UPd2Ga (Pnma): theory against experiment

Band gap: calculated: r²SCAN 0.00 eV | measured: 0 eV (YPd2Si type, a metal, no gap)